{"compound": "Ba2RuN3", "space_group": "Cmce", "method": "r2SCAN", "mean atoms-in-molecules (AIM) basin volume for Ba [Å3]": 25.3, "mean atoms-in-molecules (AIM) basin volume for Ru [Å3]": 13.9, "mean atoms-in-molecules (AIM) basin volume for N [Å3]": 16.4}